First-principles data

LDA on r2SCAN+rVV10 geometries predicts that a free-standing Hf0.5Zr0.5O2 slab (parent phase: polar orthorhombic Pca21, orientation: (010), cation layers: 6) (polar axis c, Hf and Zr in alternate planes, with 1 H2O taken up on each face per 27 Å² cell) (remark: not checked against measurements; sensitive to the arrangement of H) has an unsigned vacuum potential jump ΔV_vac between opposite faces of 0.01 eV.
LDA on r2SCAN+rVV10 geometries gives a free-standing (010) film of 6 cation layers cut from antipolar orthorhombic (Pbca) ZrO2 (indexed on a 10.1 × 5.3 × 5.1 Å cell, with 2 × (O replaced by NH) on each face per 51 Å² cell) (remark: not checked against measurements; sensitive to the arrangement of H) an unsigned vacuum potential jump ΔV_vac between opposite faces of 0.00 eV.